DFT (r2SCAN) gives Ti2ZnN MAX phase (-2.4% [1-100] uniaxial strain) a DOS near E_F (about ±0.2 eV) of 0.544 states/eV per atom, a total energy per atom referenced to zero strain of 6.978 meV/atom and a σ (uniaxial, tension positive) of -6.854 GPa.

PET-OMat-S (machine-learned potential) gives tetragonal MgZnPb2As4 (I-4) an enthalpy of formation of -0.08 eV per atom.